{"compound": "reaction Ir(hfac)(CO)* → Ir(hfac)* + CO* on Ir(100)", "system": "hfac: hexafluoroacetylacetonate", "method": "r2SCAN+rVV10//rev-vdW-DF2", "remark": "the same calculation in rev-vdW-DF2 missed its lab check; a bond is so stretched that an adsorbate may be little more than its pieces; the barrier may be far too high, as the path may not begin at the reactant's lowest pose", "E_TS − E_IS, with the adsorbed reactant as initial state [eV]": 0.46}
{"compound": "dissociation of adsorbed CH2CHCHCH2 into adsorbed CH2CHCHCH and H on Rh(100)", "method": "rev-vdW-DF2", "remark": "this method missed its lab check", "E_TS − E_IS, with the adsorbed reactant as initial state [eV]": 0.51, "transition-state energy referenced to the vapour-phase reactant [eV]": -2.21}